DFT results

[HSE06+SOC] tetragonal Rb2(N3)I (P4/mbm, #127), mobile electrons: Seebeck coefficient S at T = 900 K and doping concentration 1e+18 cm⁻³ = -626 μV K⁻¹, Seebeck coefficient S at T = 900 K and doping concentration 1e+19 cm⁻³ = -428 μV K⁻¹, Seebeck coefficient S at T = 900 K and doping concentration 1e+20 cm⁻³ = -233 μV K⁻¹, Seebeck coefficient S at T = 900 K and doping concentration 1e+21 cm⁻³ = -78 μV K⁻¹
[r²SCAN] L21 Cu2TiIn: maximum phonon frequency = 251 cm^-1, DOS-weighted average phonon frequency ωav = 153 cm^-1, Debye characteristic temperature from the first moment of the phonon spectrum = 294 K, largest gap in the phonon spectrum = 14 cm^-1, zero-point vibrational energy = 28.5 meV/atom, specific heat capacity at constant volume cV (T = 298 K) = 0.327 J g⁻¹ K⁻¹
[r2SCAN+rVV10] orthorhombic calcium tin telluride CaSn2Te3 (Immm, #71), 300 K: percentage ratio of third-order to harmonic forces under classical thermal sampling = 25, four-phonon percentage of the total scattering rate of heat-carrying phonons = 30, coherences' conductivity κC as a percentage of total lattice thermal conductivity = 16
[r²SCAN] L21 NdAu2In: plasma energy ħω_p = 5.8 eV, rms Fermi velocity = 0.87 ×10⁶ m/s, electron–phonon coupling-weighted log-average phonon energy ħω_log = 3.4 meV, ħω̄_2 = 6.1 meV, λ⟨ω²⟩ = 40 meV², phonon energy ħω where cumulative λ(ω) reaches λ/2 = 3.0 meV
[r2SCAN+rVV10] hexagonal Ba2Ag2AsP (P-6m2, #187): mean atomic volume = 26.5 Å³ per atom
[r2SCAN and r2SCAN+rVV10] triclinic InPSeS3 (P1, #1) (remark: signs depend on the cell's orientation): r52 (electronic contribution) = 3.20 pm/V, r41 (electronic contribution) = 3.29 pm/V, r63 (electronic contribution) = 3.39 pm/V, r13 (electronic contribution) = 3.42 pm/V, r23 (electronic contribution) = -3.36 pm/V, r51 (electronic contribution) = 3.26 pm/V
[r2SCAN and HSE06] rhombohedral palladium platinum fluoride PdPtF6 (R-3, #148): largest ωLO among the polar modes = 633 cm^-1
[r2SCAN+U] cubic titanium vanadium oxide TiV2O4 (Fd-3m, #227), 300 K: Λ_median of heat-carrying phonons = 91 nm, median speed of heat-carrying phonons = 3.6 km/s, median lifetime of heat-carrying phonons = 22 ps